First-principles data

gaseous MoCl5(NHMe), name: pentachloro(methylamido)molybdenum
functional: G0W0@ωB97X-D3(BJ)//ωB97X-D3(BJ)
remark: not checked against measurements
binding energy of occupied level 1 counted down from the HOMO, degenerate levels counted once: 10.3 eV
binding energy of occupied level 2 counted down from the HOMO, degenerate levels counted once: 10.7 eV
binding energy of occupied level 3 counted down from the HOMO, degenerate levels counted once: 10.7 eV
binding energy of occupied level 4 counted down from the HOMO, degenerate levels counted once: 11.1 eV
binding energy of occupied level 5 counted down from the HOMO, degenerate levels counted once: 11.3 eV
binding energy of occupied level 6 counted down from the HOMO, degenerate levels counted once: 11.7 eV

amorphous SiO2 with 4.1 OH per nm², band of the Si-O stretch of O bonded to Hf and Si (mixed with the Si-O stretch of OH bonded to Si; the higher in wavenumber of 2 such; one mode per cell) at the reacting site after the step O-H* + (O)2Hf(C5H5)(NMe2)* → (O)3Hf(C5H5)* + HNMe2 (earlier: HfCp(NMe2)3 binds at O-H and loses NMe2 as HNMe2, then the grafted group loses NMe2 as HNMe2 to another O-H), 1.5 nm² cell
functional: GGA-PBEsol
remark: not checked against measurements; one small patch, and a learned potential made the glass; the product may have lower forms; rough, from few k-points
integrated IR absorption intensity per cell, summed over both in-plane polarisations: 86 km/mol

amorphous In-Zn mixed oxide with a molar In-to-Zn ratio of 1:3, H atom (neighbours Zn at 1.67 Å (which has 3 O), In at 2.00 Å (3 O); nearest O at 2.41 and 2.56 Å) at an O vacancy holding one H (charge -1; as H on metal; the missing O was bonded to 3 In and 1 Zn; nearest metals In at 1.6 Å, In at 2.0 Å, Zn at 2.3 Å, In at 2.7 Å and In at 3.6 Å)
functional: HSE06 on r2SCAN geometries
remark: such values missed their lab check, which had only other elements; a learned potential made the glass; it may ionize in a larger cell; metals trap two of the electrons, and in HSE06 such forms are almost never as stable as charge +1
quadrupolar coupling C_Q(²H): 0.058 MHz
asymmetry ηQ of the quadrupole coupling tensor: 0.31

Si–N scission of a water-solvated silicon nitride cluster (Si(NH2)F2-NH2) by HF in combination with the H3O⁺ cation, 3 additional explicit water molecules, 1 M preassociated etchant, associative pathway
functional: ωB97M-V/C-PCM//B3LYP-D4
remark: this method missed its lab check
ΔG_TS1 referenced to the separate reactants (Si–F bond making and H transfer, T = 25 °C): 8.9 kJ mol⁻¹

amorphous HfO2 surface with 6.7 OH groups per nm², band of the bend of OH bonded to two Hf (the 5th highest in wavenumber of 7 such; 2 modes per cell) at the reacting site after the step O-HfCl3* + H2O → O-HfCl2(OH)* + HCl (earlier: HfCl4 binds at O-H and loses Cl as HCl), cell area 1.2 nm²
functional: rev-vdW-DF2
remark: not checked against measurements; one small patch, and a learned potential made the glass; the product may have lower forms
IR intensity per cell from the dynamic dipole normal to the surface: 24 km/mol

interstitial H near the interface of amorphous Al2O3 on SnO(001), 4.9 Å into the amorphous Al2O3 from interface 2, bonded to 1 O at charge +1, bonded to 2 Al at charge -1
functional: HISS
remark: one site in one model; its depth differs with its charge; the same calculation in HSE06 missed its lab check
defect effective U parameter centered on charge state 0: -2.76 eV

V atom occupying an Hf site in amorphous Hf41Si11N48, site-averaged
functional: r²SCAN
remark: not checked against measurements; a learned potential made the glass; some hops differ from the host atom's; sites were chosen for an easy hop of the host's atom
energy gained on bringing a Hf vacancy from far away to a neighbouring site: -0.42 eV
vacancy-hop activation energy relative to Hf self-diffusion (migration barrier difference minus binding energy): -0.36 eV

oxygen vacancy (V_O) in the vicinity of the Al2SiO5/GaN(0001) interface, 3.3 Å from interface 2 into the amorphous Al2SiO5, N-polar (000-1) GaN/Al2SiO5 interface, site with 1 Al + 1 Si neighbours
functional: r²SCAN
remark: one site in one model; a nearby site is lower; a lower state of another sort isn't counted; includes a wider rearrangement of the stack; a lower structure may be missing; the same calculation in HSE06 missed its lab check
trap energy ET − EV for the +2/0 transition, with respect to the GaN valence band: 2.06 eV

α-aluminum oxide, Os substitutional on Al, charge -2, spin 1/2, about C1 symmetry, nucleus: O with 4 Al at 1.79 to 2.08 Å, 4.34 Å from the atom with the most spin
functional: DD-PBE0 on HSE06 geometries
remark: this charge is never the stable one
isotropic part of the ¹⁷O hyperfine tensor: -6.42 MHz
¹⁷O dipolar hyperfine coupling T (A∥ = a_iso + 2T): -0.49 MHz
¹⁷O quadrupole coupling constant: -2.29 MHz
site spin magnetisation (Voronoi-cell integration): 0.003 electrons

Zr-O bond cleavage of cluster Zr(OH)3-OZr(OH)3 (modelling ZrO2) by aqueous oxalic acid, 3 additional explicit water molecules, 1 M etchant, pathway in which the metal first binds the incoming group
functional: r2SCAN-D4/SMD//B3LYP-D4
remark: this method missed its lab check; in ωB97M-V/SMD it lies below a neighboring minimum, so is no barrier from that side; includes the metal's uptake of water; the metal may hold too few waters; forms with a further bridge, which can be much lower, were left out
activation free energy from the separated reactants to the first transition state (Zr–O bond formation) at 25 °C: -91.1 kJ mol⁻¹

O-covered Rh(111) at a coverage of 4.0 O atoms/nm², starting from the clean surface, 0.75 nm² surface cell
functional: r2SCAN+rVV10
remark: r2SCAN+rVV10's magnetism here may be an artefact
broken back-bond count per simulation cell: 0

bare Ta(110) slab, N atom (in C6H18N3Ti; bonded to 2 C and Ti, and to Ta of the surface; one of 2 alike) of the adsorbed product of the step Ti(NMe2)4 → Ti(NMe2)3* + NMe2*, adsorbed at an areal density of 0.81/nm²
functional: r2SCAN ΔSCF on r2SCAN+rVV10 geometries
remark: its lab check passed, but had no case like this; the product may have lower forms
N 1s core-level binding energy relative to EF (calibrated against one experimental peak): 398.58 eV